Calculated properties

The reaction SiH4(g) → SiH3* + H* (dissociative adsorption; SiH3 goes to the As atom and H to the Ga atom) at two top atoms that surface each other across a trough (bare Ga and bare As) on GaAs(110) surface without adsorbates (1.35 nm² simulation cell) was studied in r2SCAN+rVV10, where its d(Si–As) at the TS (bond formed) equals 2.45 Å, its d(H–Ga) at the TS (bond formed) equals 1.64 Å, its TS bond length of the Si–H bond that is cleaved equals 2.02 Å and its lower bound on the imaginary frequency of the transition state equals 125 cm-1. Within r2SCAN+rVV10, the reaction SiH4(g) → SiH3* + H* (dissociative adsorption; SiH3 goes to the As atom and H to the Si atom) at the two atoms of one dimer (bare Si and bare As) on clean Si(001)-2×1 (2.36 nm² cell) is found to have a d(Si–As) at the TS (bond formed) of 2.80 Å, a d(H–Si) at the TS (bond formed) of 1.59 Å, a TS bond length of the Si–H bond that is cleaved of 1.78 Å and a lower bound on the imaginary frequency of the transition state of 256 cm-1.